{"compound": "Cd2SeTe", "space_group": "Cm", "system": "Sb_Se defect (site 3 of 3), dopant: Sb, 16.7%", "method": "PBE", "lattice constant a [angstrom]": 15.06, "unit-cell edge length b [angstrom]": 4.518, "c lattice constant [angstrom]": 13.01, "avg. dopant–NN distance (4 neighbors) [angstrom]": 2.798, "change in average atomic volume [%]": 1.422}